* elementary step RuO₃* + * → RuO₂* + O* on Ru(0001): RPBE//rev-vdW-DF2 (remark: this method puts whole depositions too far uphill) ΔE_rxn (species adsorbed separately) -0.40 eV
* elementary step MoF₅* + B* ⟶ MoF₄* + BF* on B-precovered Mo(110) at 23.2 B per nm², simulation cell of 1.12 nm² in the surface plane: RPBE//rev-vdW-DF2 (remark: this method puts whole depositions too far uphill; a ligand has nearly left the adsorbed molecule; an adsorbed state may be short-lived) ΔE_rxn (species adsorbed separately) -1.41 eV
* the reaction Al(CH3CH(CH2)CH3)3* → Al(CH3CH(CH2)CH3)2* + CH3CH(CH2)CH3* on Al-terminated γ-TiAl(110): RPBE//rev-vdW-DF2 (remark: this method puts whole depositions too far uphill) ΔE_rxn (species adsorbed separately) -0.57 eV
* carbon-doped oxide (SiCOH) with one CH3 for every three Si (amorphous Si₃₀C₁₀O₅₅H₃₀ model), reaction Si-CH3 + HF → Si-F + CH4 of one molecule with one Si-CH3 bond, minimum from a search over such bonds: r²SCAN on r²SCAN+rVV10 geometries (remark: the same calculation in r2SCAN+rVV10 missed its lab check on reaction energies; the glass is a bond-switching model) reaction energy (relative to the gas-phase molecule and pristine glass, by-product in the gas phase, negative if exothermic) -1.77 eV
* pristine Cu(111), reaction Hf(NEtMe)4 → C12H31HfN4* + H* (by C-H scission; Hf(NEtMe)4 = tetrakis(ethylmethylamido)hafnium) at a full inhibitor layer of acetic acid (bound by AcOH → C2H3O2* + ½ H2; 6.7 per nm²), less one molecule per cell,, lateral cell area: 1.48 nm²: r²SCAN+rVV10 (remark: not checked against measurements; a product has no bond to the surface, and might desorb; the inhibitors move aside, over an unknown barrier) reaction energy from the separated reactants to the adsorbed products -0.01 eV
* amorphous HfO₂ film surface with an areal OH density of 6.7/nm², reaction Hf(NMe2)4 → HfC8H24N4(H)* (in which the surface's O-H bond parts, with what it took from the surface in brackets; Hf(NMe2)4 = tetrakis(dimethylamido)hafnium) at a full inhibitor layer of iodoethane (bound by EtI → C2H5* + I*; 1.7 per nm²), less one molecule per cell,, lateral cell area: 1.19 nm²: optB88-vdW//r²SCAN+rVV10 (remark: not checked against measurements; one patch of a glass that a learned potential made) reaction energy from the separated reactants to the adsorbed products -2.36 eV
* CH₃CHC(O)CHCHCHC* + O* -> CH₂CHC(O)CHCHCHC* + OH* on Rh (111): rev-vdW-DF2 (remark: not checked against measurements) ΔE_rxn (species adsorbed separately) 0.12 eV
* amorphous SiO₂ film surface with an areal OH density of 4.1/nm², reaction [CHO2]* + Ru(tmm)(CO)3 → [CHO2]Ru(tmm)(CO)2* + CO (Ru(tmm)(CO)3 = tricarbonyl(trimethylenemethane)ruthenium) at a full inhibitor layer of HCOOH (bound by HCOOH + OH* → CHO2* + H2O; 4.1 per nm²), lateral cell area: 1.45 nm²: optB88-vdW//r²SCAN+rVV10 (remark: not checked against measurements; one patch of a glass that a learned potential made; the slab has a lower form) reaction energy from the separated reactants to the adsorbed products 0.83 eV
* the reaction CuCl* + H* → Cu* + HCl* on Al-terminated θ-CuAl2(001): rev-vdW-DF2 (remark: this method puts whole depositions too far uphill; the surface itself rearranges) ΔE_rxn (species adsorbed separately) 1.49 eV
* amorphous Al₂O₃ film surface with an areal OH density of 7.2/nm², reaction O-[C3H9Si]* + AlMe3 → O-AlMe2* + [C3H9Si]Me (AlMe3 = trimethylaluminium) at a full inhibitor layer of (dimethylamino)trimethylsilane (bound by SiMe3(NMe2) + H* → SiC3H9* + C2H7N; 2.7 per nm²), less one molecule per cell,, lateral cell area: 1.11 nm²: HSE06-D3(BJ)//r²SCAN+rVV10 (remark: not checked against measurements; one patch of a glass that a learned potential made; the slab has a lower form) reaction energy from the separated reactants to the adsorbed products -1.14 eV, reaction energy between isolated reactants and isolated products -0.38 eV
* AlN(0001) fully covered by NH₂ and NH₃ in a 3:1 ratio, one per top Al site, reaction Mo(CO)6 → Mo(CO)5* + CO, lateral cell area: 1.00 nm²: optB88-vdW//r²SCAN+rVV10 (remark: not checked against measurements; the polar slab has an unscreened field) reaction energy from the separated reactants to the adsorbed products 0.00 eV, reaction energy between isolated reactants and isolated products 0.24 eV, desorption energy of the gaseous by-product 0.25 eV
* dissociation of adsorbed SiCl₂F into SiCl₂* and F* on Si-terminated NbSi₂(101̄2): r²SCAN+rVV10//rev-vdW-DF2 (remark: not checked against measurements) ΔE_rxn (species adsorbed separately) 0.08 eV
* bare MgO(100), etch step HF(g) → F (on 1 Mg) + H (on 1 O) (HF splitting its H-F bond, starting over Mg and O), 1.41 nm² cell: r²SCAN+rVV10 (remark: not checked against measurements) E_rxn (product minus isolated reactants) -1.16 eV
* surface reaction SiH₂F₂(ads) → SiH₂F(ads) + F(ads) on C49-TiSi₂(021) with Si termination (lattice parameters a < c < b): RPBE//rev-vdW-DF2 (remark: not checked against measurements) ΔE_rxn (species adsorbed separately) -0.47 eV
* dissociation of adsorbed CH₂C(CH)CH₂ into CH₂C(C)CH₂* and H* on Al-terminated RuAl(100): r²SCAN+rVV10//rev-vdW-DF2 (remark: not checked against measurements) ΔE_rxn (species adsorbed separately) 0.59 eV
* Al(CH₃)₃Cl + NiCl → Al(CH₃)₂Cl + Ni(CH₃)Cl reaction with all species adsorbed on Al/Ni-terminated NiAl(110): RPBE//rev-vdW-DF2 (remark: this method puts whole depositions too far uphill) ΔE_rxn (species adsorbed separately) -0.67 eV